MoF6 adsorbed on bare Ir(111), coverage 0.98 per nm², intact
functional: rev-vdW-DF2
remark: partly dissociated, with a bond stretched by over 18%
shortest adsorbate–surface Mo–Ir distance: 2.40 angstrom